[PBEsol on rescaled r²SCAN geometries] Al1 C1 Ti2 (No. 194), nitrogen trapped by the aluminum vacancy (remark: not checked against measurements): log10 of the vacancy concentration per host atom required to trap 50% of the N at 100 °C = -3.0, log10 of the vacancy concentration per host atom required to trap 50% of the N at 400 °C = -2.2, log10 of the vacancy concentration per host atom required to trap 50% of the N at 800 °C = -1.9
[RPBE on rescaled r²SCAN geometries] PtAl2 (Fm-3m), N trapped at a vacancy of Pt (remark: not checked against measurements; the lowest interstitial has a host atom off its site, which may take a high barrier to reach; in the undisturbed crystal it would dissolve less, bind to vacancies much more strongly and perhaps move faster): log10 of the vacancy concentration per host atom required to trap 50% of the N at 100 °C = -23.7, log10 of the vacancy concentration per host atom required to trap 50% of the N at 400 °C = -13.1, log10 of the vacancy concentration per host atom required to trap 50% of the N at 800 °C = -8.2
[PBEsol on rescaled r²SCAN geometries] trinickel aluminide (Ni3Al) (No. 221), nitrogen trapped by the nickel vacancy (remark: not checked against measurements; run without spin, though r2SCAN would give the crystal moments): log10 of the vacancy concentration per host atom required to trap 50% of the N at 100 °C = -6.3, log10 of the vacancy concentration per host atom required to trap 50% of the N at 400 °C = -3.9, log10 of the vacancy concentration per host atom required to trap 50% of the N at 800 °C = -2.8
[r2SCAN meta-GGA] CoSi (P213), N trapped at a vacancy of Si (remark: not checked against measurements): log10 of the vacancy concentration per host atom required to trap 50% of the N at 100 °C = -23.5, log10 of the vacancy concentration per host atom required to trap 50% of the N at 400 °C = -13.1, log10 of the vacancy concentration per host atom required to trap 50% of the N at 800 °C = -8.3
[r²SCAN+rVV10 on rescaled r²SCAN geometries] niobium trialuminide (NbAl3) (No. 139), nitrogen trapped by the aluminum vacancy, lowest-energy Al site (remark: not checked against measurements): log10 of the vacancy concentration per host atom required to trap 50% of the N at 100 °C = -19.3, log10 of the vacancy concentration per host atom required to trap 50% of the N at 400 °C = -11.1, log10 of the vacancy concentration per host atom required to trap 50% of the N at 800 °C = -7.3